Task: estimate the LAK on r2SCAN geometries result for substitutionally Nb-doped MgZnO$_2$ (Pmc21), Nb_Zn on 3.12% of the Zn sites, 6.6×10²⁰ cm⁻³ (ordered alloy, periodic array of neutral dopants, at the undoped r2SCAN lattice, no spin-orbit coupling) (remark: not checked against measurements).
Answer: mean energy of the minority-spin Nb d level in the conduction band (above the valence band edge) 5.60 eV, bottom of the minority-spin Nb d level in the conduction band (above the valence band edge) 5.39 eV, top of the minority-spin Nb d level in the conduction band (above the valence band edge) 5.90 eV, filling of the minority-spin Nb d level in the conduction band 0.0 % and share on Nb of the minority-spin Nb d level in the conduction band 59 %